DFT results

LiInS2 in P3m1
functional: DFT (LDA)
frequency of the lowest Γ-point optical mode (negative values denote imaginary frequencies): 58.87 cm^-1

cubic hafnium nitride (HfN) in Fm-3m, #225, at the lattice parameters of TiN
functional: DFT-PBEsol
average nearest-neighbor distance: 2.103 Å
⟨d⟩ from the Hf site to its 6 NNs: 2.103 Å

tetragonal Ge1 Nb1 Si7 W3 in I4mm, #107
functional: PET-OMAD-S (machine-learned potential)
remark: without LO-TO splitting
highest Γ-point phonon frequency: 396 cm^-1

orthorhombic Cd1 Pb3 Se1 Te3 in Pmmm, #47, ε_[010] = -1.2%, uniaxial
functional: GFN1-xTB (tight binding)
remark: without LO-TO splitting
highest Γ-point phonon frequency: 165 cm^-1